Computed values

According to r2SCAN, W₄Fe₄Si₃As (space group P-43m) (temperature: 300) (remark: without scattering by electrons; metallic, and in good metals electrons carry most of the heat; the lattice part leaves out scattering by electrons, so may be too high) has a r2SCAN-BTE phonon thermal conductivity at 300 K, maximised over all directions of 29.05 W m-1 K-1, a mean κ_lat at 300 K with no phonon–isotope scattering (r2SCAN phonon BTE) of 29.49 W m-1 K-1, a κL along a at 300 K (BTE, r2SCAN) of 29.05 W m-1 K-1, a lattice thermal cond. κ_latt ∥ b (T = 300 K, r2SCAN, Boltzmann eq.) of 29.05 W m-1 K-1 and a κph ∥ c (300 K, BTE, r2SCAN) of 29.05 W m-1 K-1. At the r2SCAN level, V₃Mn₂Fe (space group P-3m1) (temperature: 300) (remark: without scattering by electrons or spins; metallic, and in good metals electrons carry most of the heat; the lattice part leaves out scattering by electrons, so may be too high) shows a r2SCAN-BTE phonon thermal conductivity at 300 K, maximised over all directions of 75.01 W m-1 K-1, a mean κ_lat at 300 K with no phonon–isotope scattering (r2SCAN phonon BTE) of 75.05 W m-1 K-1, a κL along a at 300 K (BTE, r2SCAN) of 71.89 W m-1 K-1, a lattice thermal cond. κ_latt ∥ b (T = 300 K, r2SCAN, Boltzmann eq.) of 71.89 W m-1 K-1 and a κph ∥ c (300 K, BTE, r2SCAN) of 75.01 W m-1 K-1.